Q: What does DFT (r2SCAN) give for an O atom (bonded to 1 In, 1 Ga and 1 Zn; 2.47 Å from the defect) at an O vacancy holding two H (charge 0; as two H on metals; the missing O was bonded to 2 In, 1 Ga and 1 Zn; nearest metals Zn at 2.0 Å, Ga at 2.4 Å, In at 2.5 Å, In at 2.5 Å and Ga at 3.3 Å) in reduced-density amorphous InGaZnO4 (ρ = 4.75 g cm⁻³) (remark: such values missed their lab check; a learned potential made the glass; the sign means little, as η is near 1)?
A: The ¹⁷O QCC (C_Q) is -4.23 MHz and the quadrupole asymmetry parameter η is 0.93.

Q: What does r2SCAN-D4//ωB97X-D3(BJ) give for gaseous InCl(OtBu) (name: (tert-butoxo)chloroindium) (remark: not checked against measurements; the ion is at best metastable)?
A: The ionization energy (adiabatic) is 7.45 eV.

Task: estimate the harmonic transition-state theory on optB88-vdW//rev-vdW-DF2 result for the reaction RhCp(CO)2* → RhCp(CO)* + CO* on Rh(111) precovered with 5.7 NH per nm² (slab area 1.57 × 10⁻¹⁴ cm² per cell) (remark: the same calculation in rev-vdW-DF2 missed its lab check on clean surfaces' barriers; may be too fast, as any rise to the separated fragments isn't counted).
Answer: log10 k_fwd (s⁻¹) at 200 °C 9.8, log10 k_fwd (s⁻¹) at 300 °C 10.4, log10 k_fwd (s⁻¹) at 400 °C 10.8 and base-10 logarithm of the reaction probability per incident gas molecule at 300 °C, if not blocked by the layer 0.0

Q: What does RPA give for the Σ3 (22-1)/(001)[1-10] asymmetric tilt grain boundary in diamond-cubic C (remark: not checked against measurements; a coarse k-mesh; a lower structure may exist)?
A: The grain boundary energy is 3.727 J m⁻².

Task: estimate the HSE06 ΔSCF on r2SCAN+rVV10 geometries result for an N atom (in C4H12HfN2; bonded to 2 C and Hf) of the adsorbed product of the step O-H* + O-Hf(NMe2)3* → (O)2Hf(NMe2)2* + HNMe2 (earlier: Hf(NMe2)4 binds at O-H and loses NMe2 as HNMe2) on hydroxylated monoclinic HfO2(-111), with 2.3 terminal OH and 2.3 bridging OH per nm² (coverage 0.76 per nm²) (remark: its lab check passed, but had no case like this; the product may have lower forms).
Answer: N 1s binding energy (referenced to the vacuum level of the adsorbate-free surface, calibrated to one measured line) 402.66 eV

Task: estimate the ωB97M-V//ωB97X-D3(BJ) result for the unimolecular decomposition In(O)H⁻ → H + InO⁻ in vacuum (remark: not checked against measurements).
Answer: D(0 K) 1.22 eV

Q: What does rev-vdW-DF2//r2SCAN+rVV10 give for the reaction O-H* + MoCl5 → O-MoCl4* + HCl on hydroxylated SiO2(101) in the α-cristobalite phase with 4.9 single (Q³) silanol sites per nm² (1.63 nm² of surface per supercell) (remark: r2SCAN+rVV10 missed its lab check on barriers; a higher saddle may lie on the way)?
A: The apparent activation energy relative to the separated reactants is -0.82 eV.

Q: What does LAK give for hcp magnesium (P6_3/mmc) (remark: not checked against measurements)?
A: The AFS (sum of spin-up and spin-down) is 27.6 Å⁻², the average Fermi velocity is 11.7 ×10⁵ m/s and the DOS at EF is 0.360 states/(eV atom).

Q: What does BEEF-vdW on rescaled rev-vdW-DF2 geometries give for outward hopping of H atoms at the RhAl(110) surface with Al/Rh termination (H areal density 1.3 nm⁻², from the energetically preferred site 2.15–4.3 Å below the surface to that in the top 2.15 Å) (remark: not checked against measurements)?
A: The overall electronic energy barrier (w/o ZPVE) is 0.20 eV.

Q: What does r2SCAN+rVV10 give for As_S in free-standing monolayer 1T-SnS2 (remark: not checked against measurements)?
A: The formation energy of the neutral defect relative to solid As and α-S is 2.29 eV.

Q: What does r2SCAN+rVV10//rev-vdW-DF2 give for the reaction HCO* → CH* + O* on Si-terminated MnP-type RhSi(011) (axes b < a < c) (remark: not checked against measurements)?
A: The reaction energy with each species adsorbed separately is 0.67 eV.

Q: What does optB88-vdW//r2SCAN+rVV10 give for the reaction HfCl4 → HfCl3* + Cl* at a full inhibitor layer of 1-hexyne (bound by BuCCH → C6H9* + ½ H2; 6.3 per nm²), less one molecule per cell, on Ru(0001) (clean surface) (1.57 nm² of surface per supercell) (remark: not checked against measurements)?
A: The ΔE_rxn (separated reactants → adsorbed products) is 0.90 eV.

Q: What does rev-vdW-DF2//r2SCAN+rVV10 give for the reaction SiH3(NiPr2) → SiH2(NiPr2)* + H* (SiH3(NiPr2) = (diisopropylamino)silane) at a full inhibitor layer of butanethiol (bound by BuSH → C4H9* + S* + ½ H2; 2.7 per nm²), less one molecule per cell, on bare W(110) (1.48 nm² cell) (remark: not checked against measurements; from a constrained structure, not a true saddle)?
A: The apparent activation energy relative to the separated reactants is -2.67 eV and the activation barrier relative to the adsorbed state is 0.10 eV.

Q: What does HSE06 on r2SCAN geometries give for a Ga atom (bonded to 5 O at 1.87 to 2.03 Å) in amorphous indium gallium oxide with an atomic In:Ga ratio of 1:5 (no defects, quench #2) (remark: such values missed their lab check; a learned potential made the glass)?
A: The nuclear quadrupole coupling constant C_Q of ⁷¹Ga is 9.4 MHz.

Task: estimate the ωB97X-D3(BJ) result for the first-order saddle point on the gas-phase potential energy surface for C6H5NH2 + cyclo[CH2SiH2CH2SiH2] → C6H5NHSiH2CH2SiH2CH3 (singlet path; second reactant: a molecular model of a carbosilane ring of two Si; surface modeled: a low-k organosilicate).
Answer: imaginary frequency ν‡ (absolute value) 353 cm^-1 and Hirshfeld partial charge summed over the first reactant's atoms 0.33 e

Q: What does DFT (r2SCAN) give for interstitial N at the Σ5 (310)[001] symmetric tilt grain boundary in CsCl-type RuAl (1.18 solute atoms per nm²)?
A: The nearest-neighbor N-Al distance (shortest) is 1.80 angstrom, the nearest-neighbor N-Ru distance (shortest) is 2.11 angstrom, the net atomic charge of the N solute from Bader analysis is -2.10 e and the expansion normal to the boundary relative to the clean boundary is 0.07 angstrom.

Q: What does r2SCAN+rVV10 give for the reaction Zr* + 4 F* + 2 HNMe2(g) → ZrF2(NMe2)2(g) + 2 HF(g) at the added Zr atom (originally bonded to 6 F) on β-ZrF4(100) with one extra ZrF4 unit (periodic surface cell, 1.54 nm² in area) (remark: this method missed its lab check on which materials etch)?
A: The net reaction energy per atom removed is 4.35 eV.

Task: estimate the detailed balance with unit sticking on r2SCAN+rVV10//rev-vdW-DF2 result for CH2CNH* on the Ni-terminated δ-Ni2Si(100) surface (axes b < a < c) (remark: the same calculation in rev-vdW-DF2 missed its lab check on binding energies).
Answer: log₁₀ of the desorption rate coefficient in s⁻¹ at 200 °C -5.6, log₁₀ of the desorption rate coefficient in s⁻¹ at 300 °C -1.6 and log₁₀ of the desorption rate coefficient in s⁻¹ at 400 °C 1.3

Q: What does PBEsol + Boltzmann transport with a constant mean free path give for Ni3InN (Pm-3m) (structure optimized with r2SCAN) (remark: not checked against measurements)?
A: The transverse orbital magnetoresistance Δρ/ρ at Bλ = 100 T nm (averaged over three axes) is 0.95 %, the transverse orbital magnetoresistance Δρ/ρ at Bλ = 1000 T nm (averaged over three axes) is 54 %, the orbital magnetoresistance with field parallel to current (average of three axes, B times mean free path = 100 T nm) is 0.41 % and the orbital magnetoresistance with field parallel to current (average of three axes, B times mean free path = 1000 T nm) is 6.9 %.

Task: estimate the HSE06 ΔSCF on r2SCAN+rVV10 geometries result for a Si atom (in C3H7Cl2Si; bonded to C and 2 Cl, and to 2 O of the surface) of reacted Si(nPr)Cl3 (split into C3H7Cl2Si (on O and Zr) and Cl (on Zr)) on monoclinic ZrO2(-111) hydroxylated to 4.5 bridged OH groups/nm² (surface concentration Γ = 0.75 nm⁻²) (remark: not checked against measurements; other products may be lower).
Answer: core-level Si 2p3/2 binding-energy shift (relative to Si bonded to C and 3 Cl in gaseous Si(nPr)Cl3) -1.57 eV

Task: estimate the DFT (r2SCAN) result for a Zn atom (bonded to 4 O; 3.62 Å from the defect) at an O vacancy (charge +2; the missing O was bonded to 3 In and 1 Zn; nearest metals In at 2.4 Å, In at 2.5 Å, In at 2.6 Å, Zn at 2.8 Å and In at 3.5 Å) in amorphous InGaZnO_x (In/Ga/Zn molar ratio 3/1/2) (remark: such values missed their lab check; a learned potential made the glass; the sign means little, as η is near 1).
Answer: ⁶⁷Zn quadrupole coupling constant (C_Q) -15.7 MHz and quadrupole asymmetry parameter η 0.93

Task: estimate the HSE06-D3(BJ)//r2SCAN+rVV10 with a CCSD(T) cluster correction result for the etch step (*Si)(*SiH)2SiH + HF(g) + HF(g) → (*Si)(*SiH)2SiF + HF(g) + H2(g) (HF replacing H, with a second HF as the proton's relay) on hydrogen-terminated silicon (110) with one Si-H bond per top-layer atom (simulation box with 1.25 nm² in-plane area) (remark: not checked against measurements).
Answer: pre-reaction coadsorption energy of the two molecules (negative values indicate binding) -0.39 eV, relative energy of the separated products (separated reactants = 0) -0.91 eV, reaction energy before product desorption (relative to isolated reactants) -1.21 eV and energy cost of releasing both volatile products from the surface into the gas phase 0.30 eV

Q: What does a collision-limit estimate on PBE0-D3(BJ) give for the gas-phase reaction Cu(hfac)(SMe2) → Cu(hfac) + Me2S (hfac: hexafluoroacetylacetonato) (remark: not checked against measurements)?
A: The log10 of an upper bound on the high-pressure rate constant in s⁻¹ at 200 °C is 1.5, the log10 of an upper bound on the high-pressure rate constant in s⁻¹ at 300 °C is 4.4 and the log10 of an upper bound on the high-pressure rate constant in s⁻¹ at 400 °C is 6.4.

Q: What does RPBE//rev-vdW-DF2 give for the reaction Sc(N(CH3)2)2* → Sc(CH3NCH2)(N(CH3)2)* + H* on Al/Sc-terminated Al3Sc(111) (remark: this method puts whole depositions too far uphill)?
A: The reaction energy with each species adsorbed separately is 0.16 eV.